With r²SCAN+rVV10, we obtain for a-Ge28Sb8Te64 (remark: a learned potential made the glass) a material density of 5.553 g cm⁻³, an E of 22.7 GPa, a mean coordination number of 2.71, a mean bond length ⟨d⟩ of 2.729 angstrom and an energy of formation ΔEf of 0.0455 eV/atom.

With r²SCAN+rVV10, we obtain for a-As13Te56S31 (remark: a learned potential made the glass) a material density of 4.750 g cm⁻³, an E of 16.6 GPa, a mean coordination number of 2.27, a mean bond length ⟨d⟩ of 2.571 angstrom and an energy of formation ΔEf of 0.0757 eV/atom.

With r²SCAN+rVV10, we obtain for a-Al0.46B0.27Mg0.14Si0.13O1.364N0.087 (remark: a learned potential made the glass) a material density of 2.739 g cm⁻³, an E of 109 GPa, a cation coordination number (mean) of 4.12, a mean bond length ⟨d⟩ of 1.744 angstrom and an energy of formation ΔEf of -2.85 eV/atom.

Calculations on a-Si0.7Al0.3O0.74N0.74 with r²SCAN+rVV10 (remark: a learned potential made the glass) yield a material density of 2.882 g cm⁻³, an E of 171 GPa, a cation coordination number (mean) of 4.04, a mean bond length ⟨d⟩ of 1.736 angstrom and an energy of formation ΔEf of -2.02 eV/atom.

Calculations on a-SiO1.333N0.444 with r²SCAN+rVV10 (remark: a learned potential made the glass) yield a material density of 2.400 g cm⁻³, an E of 94.4 GPa, a cation coordination number (mean) of 3.98, a mean bond length ⟨d⟩ of 1.661 angstrom and an energy of formation ΔEf of -2.37 eV/atom.

Calculations on amorphous 63.9Ta2O5·36.1SiO2 with r²SCAN+rVV10 (remark: a learned potential made the glass) yield a material density of 6.436 g cm⁻³, an E of 86.2 GPa, a cation coordination number (mean) of 5.21, a mean bond length ⟨d⟩ of 1.890 angstrom and an energy of formation ΔEf of -3.00 eV/atom.

With r²SCAN+rVV10, we obtain for amorphous 42.9Ta2O5·57.1TiO2 (remark: a learned potential made the glass) a material density of 6.531 g cm⁻³, an E of 110 GPa, a cation coordination number (mean) of 5.76, a mean bond length ⟨d⟩ of 1.963 angstrom and an energy of formation ΔEf of -3.13 eV/atom.

Calculations on amorphous 53HfO2·24PbO·23ZnO with r²SCAN+rVV10 (remark: a learned potential made the glass) yield a material density of 8.537 g cm⁻³, an E of 86.5 GPa, a cation coordination number (mean) of 5.36, a mean bond length ⟨d⟩ of 2.157 angstrom and an energy of formation ΔEf of -2.83 eV/atom.

With r²SCAN+rVV10, we obtain for amorphous Si0.7Al0.18B0.12O1.32N0.35 (remark: a learned potential made the glass) a material density of 2.498 g cm⁻³, an E of 97.8 GPa, a cation coordination number (mean) of 3.89, a mean bond length ⟨d⟩ of 1.654 angstrom and an energy of formation ΔEf of -2.48 eV/atom.

With r²SCAN+rVV10, we obtain for a-Si0.78Zr0.22O1.106N0.596 (remark: a learned potential made the glass) a material density of 3.259 g cm⁻³, an E of 117 GPa, a cation coordination number (mean) of 4.33, a mean bond length ⟨d⟩ of 1.802 angstrom and an energy of formation ΔEf of -2.36 eV/atom.

With r²SCAN+rVV10, we obtain for a-Ge50Si20Se30 (remark: a learned potential made the glass) a material density of 4.469 g cm⁻³, an E of 60.0 GPa, a mean coordination number of 3.40, a mean bond length ⟨d⟩ of 2.425 angstrom and an energy of formation ΔEf of -0.0275 eV/atom.

With r2SCAN, we obtain for amorphous Fe41Ni30B22Zr7 (remark: a learned potential made the glass) a material density of 7.595 g cm⁻³, a mean coordination number of 11.9, a mean bond length ⟨d⟩ of 2.473 angstrom and an energy of formation ΔEf of -0.0948 eV/atom.